First-principles data

We ran DFT-r2SCAN on Cl3 Mg2 Mn1 N1 [P3m1] and found that its cell volume per atom is 19.9 Å^3/atom.